Calculations on CsRb$_{2}$TcO$_{4}$ (I-4, tetragonal) with DFT-PBEsol yield a B$_{0}$ of 28 GPa. Calculations on rhombohedral graphite (C) (R-3m, rhombohedral) (at 2 GPa) with vdW-DF3-opt1 yield a computed band-gap energy of 0.0 eV. Experiment gives C (diamond) at ambient pressure a band gap of 5.47 eV (near room temperature). Calculations on Au$_{5}$Zn$_{3}$ (P4/mmm, tetragonal) (+1% biaxial strain in the (001) plane) with DFT-HSE06 yield a density of states within about 0.2 eV of the Fermi energy of 0.194 states/eV per atom. With DFT-r2SCAN, we obtain for MnTe (I-4m2, tetragonal) a length of lattice vector a of 4.488 Å, a lattice constant c of 6.242 Å, a crystallographic density D$_{x}$ of 4.822 g/cm3 and a mean NN distance of 2.733 Å. In the lab, MnTe (hexagonal, P63/mmc) shows a density of 6 g/cm³ (298 K). With PET-OMat-S (machine-learned potential), we obtain for Ti$_{2}$W$_{2}$C$_{3}$ (R-3m, rhombohedral) (remark: doubtful: the cell is unstable against strain in DFT) an elastic stiffness constant C$_{44}$ of 32.51 GPa, a Hill-averaged Poisson ratio of 0.340, a longitudinal acoustic velocity (polycrystalline average) of 5.090 km s⁻¹, a polycrystalline transverse sound velocity of 2.507 km s⁻¹ and a Debye temperature from elastic constants of 370.6 K. With DFT-r2SCAN, we obtain for Mg$_{5}$HgO$_{6}$ (C2/m, monoclinic) a crystallographic density D$_{x}$ of 5.647 g/cm3, a mean NN distance of 2.062 Å, a length of lattice vector a of 5.347 Å, a b of 9.201 Å, a lattice constant c of 5.327 Å and an interaxial angle β in the conventional cell of 110.2 degrees. With DFT-PBEsol, we obtain for Mg4Rh2IrAu (R-3m) a ΔE$_{f}$ of -0.4 eV per atom. With MACE-MPA-0 (machine-learned potential), we obtain for Ta$_{8}$V (I4/mmm, tetragonal) a B$_{0}$ of 196 GPa.